Simulation summary

monoclinic SnCaCl4 in C2/m by r2SCAN+rVV10 => shear modulus (Hill average) 9.33 GPa, Young's modulus (Hill average) 24.05 GPa, Poisson's ratio (Hill average) 0.288